When WC-type tantalum monocarbide is calculated with GGA-PBEsol, the N(E) within ~0.2 eV of E$_{F}$ is 0.805 states/eV per atom and the mean Fermi velocity ⟨v$_{F}$⟩ is 3.766 10⁵ m/s.

When a (001) film of AuSn4 (about 10 Å thick, with Bi for the outermost Sn) is calculated with rev-vdW-DF2, the N(E) within ~0.2 eV of E$_{F}$ is 0.421 states/eV per atom.

When a (1 0 0) slab of tetragonal SnSi$_{2}$CGe$_{2}$ (space group No. 119) (5.5 Å film) is calculated with r2SCAN meta-GGA (remark: doubtful), the N(E) within ~0.2 eV of E$_{F}$ is 0.480 states/eV per atom.

When a (100)-cut slab of Nb$_{2}$Mo$_{3}$ (about 13 Å thick ({211} on the underlying cubic axes), with Ta for the outermost Mo) is calculated with WC, the N(E) within ~0.2 eV of E$_{F}$ is 0.866 states/eV per atom.

We ran rev-vdW-DF2 on orthorhombic CoNiSi$_{2}$ (space group No. 26) and found that its N(E) within ~0.2 eV of E$_{F}$ is 0.329 states/eV per atom.

We ran GGA-PBE on an isolated sheet of monoclinic NbMoS$_{4}$ (space group No. 8) (1 layer) and found that its N(E) within ~0.2 eV of E$_{F}$ is 0.488 states/eV per atom.

When 2H Cu$_{3}$Al martensite is calculated with PBEsol+D3(BJ), the N(E) within ~0.2 eV of E$_{F}$ is 0.329 states/eV per atom.

When a (11$\bar{2}$0) slab of trigonal PtSeTe (space group No. 156) (9.8 Å film) is calculated with GGA-PBEsol, the N(E) within ~0.2 eV of E$_{F}$ is 0.289 states/eV per atom.

We ran GGA-PBE on trigonal TiCrS$_{2}$ (space group No. 164) and found that its N(E) within ~0.2 eV of E$_{F}$ is 0.808 states/eV per atom, its mean Fermi velocity ⟨v$_{F}$⟩ is 2.991 10⁵ m/s, its spin polarisation of the electronic states near the Fermi level is -13.32 % and its maximum local spin moment is 2.633 μ_B.

When TiTaSi2 (space group Immm) is calculated with GGA-PBEsol, the N(E) within ~0.2 eV of E$_{F}$ is 0.482 states/eV per atom and the mean Fermi velocity ⟨v$_{F}$⟩ is 5.463 10⁵ m/s.

When a (0 0 1) slab of monoclinic TiGeSi (space group No. 15) (4.3 Å film) is calculated with r2SCAN meta-GGA, the N(E) within ~0.2 eV of E$_{F}$ is 0.550 states/eV per atom.

When the (100) surface of CaZn2Si2 (space group Imm2) (4.1 Å film) is calculated with PBE+D3(BJ) (remark: doubtful), the N(E) within ~0.2 eV of E$_{F}$ is 0.342 states/eV per atom.

When CeHfN2 (space group P4/mmm) is calculated with GGA-PBEsol, the N(E) within ~0.2 eV of E$_{F}$ is 0.692 states/eV per atom and the mean Fermi velocity ⟨v$_{F}$⟩ is 4.111 10⁵ m/s.

We ran PBE+D3(BJ) on monoclinic PdNb$_{2}$S$_{3}$Se$_{3}$ (space group No. 8) and found that its N(E) within ~0.2 eV of E$_{F}$ is 0.175 states/eV per atom.

When a (0 0 1) slab of orthorhombic Pd$_{3}$B (space group No. 62) (7.2 Å film) is calculated with r2SCAN+rVV10, the N(E) within ~0.2 eV of E$_{F}$ is 0.314 states/eV per atom.

We ran vdW-DF-C09 on a (11$\bar{2}$0) slab of rhombohedral ZnSiAsBi (space group No. 160) (6.2 Å film) and found that its N(E) within ~0.2 eV of E$_{F}$ is 0.473 states/eV per atom.